Calculated properties

the gas-phase reaction V(OiPr)4 + H2O → V(OH)(OiPr)3 + iPrOH was studied in transition-state theory on ωB97M(2)//PBE0-D3(BJ) (remark: not checked against measurements; the saddle lies below the separated products; the barrier from the reactants' complex may be much higher), where its log10 of the pseudo-first-order rate coefficient (s⁻¹) at 200 °C under 100 Pa of the co-reactant equals -0.4, its log10 of the pseudo-first-order rate coefficient (s⁻¹) at 300 °C under 100 Pa of the co-reactant equals 0.1 and its log10 of the pseudo-first-order rate coefficient (s⁻¹) at 400 °C under 100 Pa of the co-reactant equals 0.4.

Within scalar-relativistic r2SCAN, a single gas-phase pair of neutral Xe and Hf atoms (lowest electronic state found, relative to the separate atoms) (remark: not checked against measurements; lacks spin-orbit coupling, which matters here) is found to have an interaction potential at an internuclear distance of 2 Å of 7.821 eV, an interaction potential at an internuclear distance of 2.2 Å of 3.855 eV, an interaction potential at an internuclear distance of 2.4 Å of 1.931 eV, an interaction potential at an internuclear distance of 2.6 Å of 0.951 eV, an interaction potential at an internuclear distance of 2.8 Å of 0.477 eV and an interaction potential at an internuclear distance of 3 Å of 0.248 eV.

The reaction Hacac → acac* + H* (by O-H scission; Hacac = acetylacetone (enol)) on clean platinum (111) surface (1.07 nm² cell) was studied in rev-vdW-DF2//r2SCAN+rVV10 (remark: not checked against measurements; its electronic state is in doubt), where its ΔE_rxn (separated reactants → adsorbed products) equals -0.58 eV.

Within harmonic transition-state theory on optB88-vdW//rev-vdW-DF2, the reaction Si2H6* → SiH3SiH2* + H* on Ru(0001) precovered with 11.8 O per nm² (1.02 nm² cell) (remark: the same calculation in rev-vdW-DF2 missed its lab check on clean surfaces' barriers; it may split as it lands) is found to have a base-10 logarithm of the forward reaction rate constant in s⁻¹ at 200 °C of 11.0, a base-10 logarithm of the forward reaction rate constant in s⁻¹ at 300 °C of 11.2 and a base-10 logarithm of the forward reaction rate constant in s⁻¹ at 400 °C of 11.4.

Within r2SCAN on HSE06 geometries, the (Vac_O + Vac_Al) complex in theta-Al2O3 (charge +1, spin 1, on the Al site with 4 O at a mean 1.77 Å and the O site with 3 Al at a mean 1.83 Å, about C1 symmetry, nucleus: Al with 4 O at 1.75 to 1.79 Å, 3.41 Å from the atom with the most spin) (remark: the isotropic part lacks core polarization) is found to have a ²⁷Al isotropic hyperfine coupling constant of -8.08 MHz and a ²⁷Al anisotropic hyperfine constant b (A∥ = a + 2b) of -0.31 MHz.

The (N_Si + In_Si) complex in c-Si (in its lowest form at each charge) was studied in hybrid DFT (HSE06), where its algebraically smallest eigenvalue of P_ij, the elastic dipole tensor, in the 0 charge state (positive if the crystal expands) equals -9.7 eV, its second-largest principal component of the elastic dipole tensor for charge state 0 (positive if the defect expands the lattice) equals -9.7 eV and its largest principal value of the elastic dipole tensor in charge state 0 (positive for lattice expansion) equals -6.4 eV.

Within TASK, H_i near the Al2O3/Al0.25Ga0.75N(0001) interface (2.4 Å into the amorphous Al2O3 from interface 1, the Ga face, (0001), of Al0.25Ga0.75N against Al2O3, bonded to 1 O at charge +1, bonded to 3 Al at charge -1) (remark: one site in one model; one charge is only metastable; its depth differs with its charge; the same calculation in HSE06 missed its lab check) is found to have an energy of the +1/0 transition level relative to the valence-band edge of Al0.25Ga0.75N of 4.33 eV.

The recoil ejection of GeCl from the surface of Si0.5Ge0.5(100)-2×1 passivated with one chlorine atom per dimer atom (kick along the outward normal to the group GeCl as a whole, which has 2 Ge-Ge and 1 Ge-Si bonds to the surface and whose Ge lies 2.05 Å below the highest atom, 1.22 nm² cell at 0 K, one trajectory after a recoil of 7.011 eV) was studied in r2SCAN molecular dynamics, where its m(GeCl) within the atomic spheres at t = 171.98 fs equals 0.00 μ_B and its m(GeCl) within the atomic spheres at t = 215.7 fs equals 0.29 μ_B.

Within PBE0-D3(BJ)/SMD//B3LYP-D4, the aqueous cleavage of the Si-O bond of Si(OH)3-OAl(OH)2(H2O) (a cluster model of a silicate of Al) by F⁻ (3 further explicit waters, etchant at 1 mol/L, associative path) (remark: this method missed its lab check; includes the metal's uptake of water; the metal may hold too few waters; forms with a further bridge, which can be much lower, were left out) is found to have a reactant-complex free energy at 25 °C, referenced to the free reactants of -24.0 kJ mol⁻¹, a first transition-state free energy referenced to the reactants at infinite separation (silicon–fluorine bond formation, 25 °C) of 51.2 kJ mol⁻¹, a ΔG(INT) vs. separated reactants (adduct, 25 °C) of 6.5 kJ mol⁻¹, a ΔG_TS2 relative to the free reactants (Si-O breaking, T = 25 °C) of 13.3 kJ mol⁻¹ and a ΔG(separated reactants → product complex) at 25 °C of -16.8 kJ mol⁻¹.

Within rev-vdW-DF2, atomic oxygen overlayer on the iridium (111) surface (1.03 nm² cell) is found to have an integral formation energy per adsorbate at 1.0 nm⁻², referred to gaseous O2 of -1.98 eV, an integral formation energy per adsorbate at 3.9 nm⁻², referred to gaseous O2 of -1.91 eV, an integral formation energy per adsorbate at 5.8 nm⁻², referred to gaseous O2 of -1.83 eV, an integral formation energy per adsorbate at 7.8 nm⁻², referred to gaseous O2 of -1.76 eV, an integral formation energy per adsorbate at 9.7 nm⁻², referred to gaseous O2 of -1.61 eV and an integral formation energy per adsorbate at 11.6 nm⁻², referred to gaseous O2 of -1.46 eV.

Within RPBE//r2SCAN+rVV10, the reaction N-H* + Si(nPr)Cl3 → N-Si(nPr)Cl2* + HCl (first ligand exchange) on β-Si3N4(0001) with mixed NH2 (6.0 per nm²) and NH (6.0 per nm²) termination (1.50 nm² cell) (remark: not checked against measurements; other bonds change too) is found to have an overall reaction energy, from separated reactants to separated products of 0.68 eV, a reaction energy to the adsorbed product state, referenced to the separated reactants, before desorption of 0.23 eV and a product desorption energy of 0.45 eV.

Within hybrid DFT (HSE06), Al–Y co-doped polar o-phase Hf0.5Zr0.5O2 (Pca2_1) with Al on 3.12% and Y on 3.12% of cation sites, compensated by vacancies on 1.56% of O sites (stress-free, one quasi-random Hf15Zr15AlYO63 cell) (remark: not checked against measurements) is found to have an a lattice parameter of 5.266 angstrom, a lattice constant b of 5.053 angstrom and a c-axis lattice parameter of 5.088 angstrom.